Calculated properties

Q: What does PBEsol+D3(BJ) give for Ag2CdSiS2Se2 [Fmm2]?
A: The directionally averaged hole effective mass (harmonic mean) is 0.672 mₑ.

Task: estimate the GGA-PBEsol result for the rubidium sodium zinc phosphide RbNaZn2P2 [P4mm].
Answer: directionally averaged hole effective mass (harmonic mean) 0.455 mₑ, Hill shear modulus 17.12 GPa, Young's modulus (Voigt–Reuss–Hill average) 42.92 GPa, elastic modulus C11 90.92 GPa and elastic modulus C12 13.14 GPa

Q: What does r²SCAN give for the magnesium lanthanum tantalum oxide Mg2LaTaO6 [R-3] (remark: doubtful)?
A: The directionally averaged hole effective mass (harmonic mean) is 2.703 mₑ.

Task: estimate the r²SCAN result for Pb4SSe2Te [P4mm].
Answer: directionally averaged hole effective mass (harmonic mean) 0.390 mₑ

Q: What does GGA-PBEsol give for ScGe2SbSe5 [Cm]?
A: The directionally averaged hole effective mass (harmonic mean) is 0.134 mₑ, the Hill shear modulus is 24.71 GPa, the Young's modulus (Voigt–Reuss–Hill average) is 63.03 GPa, the Poisson's ratio from the Hill-averaged bulk and shear moduli is 0.275 and the longitudinal sound velocity vl (polycrystalline) is 3.841 km s⁻¹.

Task: estimate the GGA-PBEsol result for MgZn2CdSTe3 [Pm].
Answer: directionally averaged hole effective mass (harmonic mean) 0.232 mₑ, Hill shear modulus 18.38 GPa, Young's modulus (Voigt–Reuss–Hill average) 48.88 GPa, maximum zone-centre vibrational frequency of the computational cell 331.2 cm⁻¹, mixing energy relative to MgZn3STe3 and MgCd3STe3 in the Pm structure -15.15 meV atom⁻¹ and Poisson's ratio from the Hill-averaged bulk and shear moduli 0.330

Q: What does DFT-LDA give for strontium thioaluminate [I422]?
A: The directionally averaged hole effective mass (harmonic mean) is 1.364 mₑ.

Q: What does HISS give for MgAg2GeO4 [I-4] (remark: doubtful)?
A: The directionally averaged hole effective mass (harmonic mean) is 2.431 mₑ.

Task: estimate the AM05 result for NaHgBiBr3Cl3 [P1].
Answer: directionally averaged hole effective mass (harmonic mean) 2.463 mₑ

Q: What does GGA-PBEsol give for BaSrAl2Ga2O8 [P-3] (remark: doubtful)?
A: The directionally averaged hole effective mass (harmonic mean) is 2.145 mₑ.

Task: estimate the mTASK result for the titanium platinum tin silicide Ti2Pt2SnSi [P-4m2].
Answer: directionally averaged hole effective mass (harmonic mean) 0.628 mₑ

Q: What does r²SCAN give for NaBaScWO6 [F-43m] (remark: doubtful)?
A: The directionally averaged hole effective mass (harmonic mean) is 1.560 mₑ.

Q: What does GGA-PBEsol give for Ge3SnO6 [R-3]?
A: The directionally averaged hole effective mass (harmonic mean) is 1.705 mₑ, the Hill shear modulus is 73.33 GPa, the Young's modulus (Voigt–Reuss–Hill average) is 180.0 GPa, the elastic modulus C11 is 251.3 GPa and the elastic modulus C12 is 99.39 GPa.

Q: What does GGA-PBEsol give for InGaBP3 [Cm]?
A: The directionally averaged hole effective mass (harmonic mean) is 0.226 mₑ, the Hill shear modulus is 57.51 GPa, the Young's modulus (Voigt–Reuss–Hill average) is 143.3 GPa, the Poisson's ratio from the Hill-averaged bulk and shear moduli is 0.246 and the HV (empirical estimate) is 8.683 GPa.

Task: estimate the rVV10 result for Ca3At2I4 [P-1].
Answer: directionally averaged hole effective mass (harmonic mean) 0.565 mₑ, Hill shear modulus 8.16 GPa, Young's modulus (Voigt–Reuss–Hill average) 20.95 GPa, maximum zone-centre vibrational frequency of the computational cell 198.4 cm⁻¹, mixing energy relative to CaAt2 and CaI2 in the P-3m1 structure 1.344 meV atom⁻¹ and Poisson's ratio from the Hill-averaged bulk and shear moduli 0.283

Task: estimate the GGA-PBEsol result for lanthanum fluoride selenide [P-6m2].
Answer: directionally averaged hole effective mass (harmonic mean) 0.482 mₑ, Hill shear modulus 44.26 GPa, Young's modulus (Voigt–Reuss–Hill average) 113.8 GPa, elastic modulus C11 172.0 GPa and elastic modulus C12 90.61 GPa

Task: estimate the GLLB-SC result for Sr3Se2Te [P-3m1].
Answer: directionally averaged hole effective mass (harmonic mean) 0.574 mₑ

Q: What does GGA-PBEsol give for CsYSSe [R3m] (remark: doubtful)?
A: The directionally averaged hole effective mass (harmonic mean) is 0.593 mₑ.

Q: What does TASK give for the nickel mercury fluoride NiHgF6 [R-3] (remark: doubtful)?
A: The directionally averaged hole effective mass (harmonic mean) is 3.614 mₑ.

Q: What does GGA-PBEsol give for Na2ScInCl6 [R3]?
A: The directionally averaged hole effective mass (harmonic mean) is 2.127 mₑ, the Hill shear modulus is 6.95 GPa, the Young's modulus (Voigt–Reuss–Hill average) is 18.71 GPa, the elastic modulus C11 is 29.63 GPa and the elastic modulus C12 is 16.92 GPa.

Q: What does BEEF-vdW give for HgAlPSe [R3m]?
A: The directionally averaged hole effective mass (harmonic mean) is 0.150 mₑ.

Task: estimate the r2SCAN+rVV10 result for Ge2S3Se [Pm].
Answer: directionally averaged hole effective mass (harmonic mean) 0.497 mₑ

Task: estimate the DFT-LDA result for BaSrAlTaO6 [F-43m].
Answer: directionally averaged hole effective mass (harmonic mean) 1.124 mₑ and maximum zone-centre vibrational frequency of the computational cell 835.0 cm⁻¹

Task: estimate the OFR2 result for MgCu2SiTe4 [I-42m].
Answer: directionally averaged hole effective mass (harmonic mean) 0.241 mₑ